DFT results

BaGe6 (space group Cmcm) / r2SCAN / 44 component of the elastic stiffness tensor in Voigt notation: 35.4 GPa / 55 component of the elastic stiffness tensor in Voigt notation: 37.6 GPa / 66 component of the elastic stiffness tensor in Voigt notation: 32.1 GPa
Mg2Cu2In (space group C2/m) / r2SCAN / 44 component of the elastic stiffness tensor in Voigt notation: 43.2 GPa / 55 component of the elastic stiffness tensor in Voigt notation: 33.1 GPa / 66 component of the elastic stiffness tensor in Voigt notation: 34.8 GPa / 15 component of the elastic stiffness tensor in Voigt notation: -1.3 GPa / 25 component of the elastic stiffness tensor in Voigt notation: -19.2 GPa / 35 component of the elastic stiffness tensor in Voigt notation: -14.1 GPa
Y2Rh2Al (space group C2/c) / r2SCAN / 11 component of the elastic stiffness tensor in Voigt notation: 150 GPa / 12 component of the elastic stiffness tensor in Voigt notation: 86.0 GPa / 13 component of the elastic stiffness tensor in Voigt notation: 84.5 GPa / 22 component of the elastic stiffness tensor in Voigt notation: 148 GPa / 23 component of the elastic stiffness tensor in Voigt notation: 89.4 GPa / 33 component of the elastic stiffness tensor in Voigt notation: 153 GPa
PdSnAs (space group P21/c) / r2SCAN / 11 component of the elastic stiffness tensor in Voigt notation: 105 GPa / 12 component of the elastic stiffness tensor in Voigt notation: 56.9 GPa / 13 component of the elastic stiffness tensor in Voigt notation: 102 GPa / 22 component of the elastic stiffness tensor in Voigt notation: 209 GPa / 23 component of the elastic stiffness tensor in Voigt notation: 70.8 GPa / 33 component of the elastic stiffness tensor in Voigt notation: 156 GPa
HfCoSn (space group P-62m) / r2SCAN / 11 component of the elastic stiffness tensor in Voigt notation: 253 GPa / 12 component of the elastic stiffness tensor in Voigt notation: 84.2 GPa / 13 component of the elastic stiffness tensor in Voigt notation: 121 GPa / 33 component of the elastic stiffness tensor in Voigt notation: 185 GPa / 44 component of the elastic stiffness tensor in Voigt notation: 111 GPa
C10H11ClN2O2S (space group P-1) / r2SCAN+rVV10 / 24 component of the elastic stiffness tensor in Voigt notation: -1.9 GPa / 25 component of the elastic stiffness tensor in Voigt notation: 2.3 GPa / 26 component of the elastic stiffness tensor in Voigt notation: -4.3 GPa / 34 component of the elastic stiffness tensor in Voigt notation: 5.8 GPa / 35 component of the elastic stiffness tensor in Voigt notation: -4.0 GPa / 36 component of the elastic stiffness tensor in Voigt notation: -1.6 GPa
NiIrSbO6 (space group P42nm) / r2SCAN+U / 11 component of the elastic stiffness tensor in Voigt notation: 269 GPa / 12 component of the elastic stiffness tensor in Voigt notation: 186 GPa / 13 component of the elastic stiffness tensor in Voigt notation: 152 GPa / 33 component of the elastic stiffness tensor in Voigt notation: 449 GPa / 44 component of the elastic stiffness tensor in Voigt notation: 111 GPa / 66 component of the elastic stiffness tensor in Voigt notation: 197 GPa
hollandite KIr4O8 (space group C2/m) / r2SCAN / 44 component of the elastic stiffness tensor in Voigt notation: 58.5 GPa / 55 component of the elastic stiffness tensor in Voigt notation: 16.1 GPa / 66 component of the elastic stiffness tensor in Voigt notation: 54.8 GPa / 15 component of the elastic stiffness tensor in Voigt notation: 35.3 GPa / 25 component of the elastic stiffness tensor in Voigt notation: 15.1 GPa / 35 component of the elastic stiffness tensor in Voigt notation: -3.2 GPa
Y2RhIn8 (space group P4/mmm) / r2SCAN / 11 component of the elastic stiffness tensor in Voigt notation: 125 GPa / 12 component of the elastic stiffness tensor in Voigt notation: 41.7 GPa / 13 component of the elastic stiffness tensor in Voigt notation: 46.1 GPa / 33 component of the elastic stiffness tensor in Voigt notation: 119 GPa / 44 component of the elastic stiffness tensor in Voigt notation: 32.9 GPa / 66 component of the elastic stiffness tensor in Voigt notation: 32.9 GPa
AgPtF6 (space group C2/c) / r2SCAN / 11 component of the elastic stiffness tensor in Voigt notation: 58.1 GPa / 12 component of the elastic stiffness tensor in Voigt notation: 27.6 GPa / 13 component of the elastic stiffness tensor in Voigt notation: 35.5 GPa / 22 component of the elastic stiffness tensor in Voigt notation: 51.0 GPa / 23 component of the elastic stiffness tensor in Voigt notation: 34.8 GPa / 33 component of the elastic stiffness tensor in Voigt notation: 70.6 GPa
Y5In (space group Cmmm) / r2SCAN / 11 component of the elastic stiffness tensor in Voigt notation: 65.0 GPa / 12 component of the elastic stiffness tensor in Voigt notation: 34.1 GPa / 13 component of the elastic stiffness tensor in Voigt notation: 33.0 GPa / 22 component of the elastic stiffness tensor in Voigt notation: 75.4 GPa / 23 component of the elastic stiffness tensor in Voigt notation: 31.9 GPa / 33 component of the elastic stiffness tensor in Voigt notation: 68.0 GPa
Ta2Se (space group C2/m) / r2SCAN / 46 component of the elastic stiffness tensor in Voigt notation: -5.2 GPa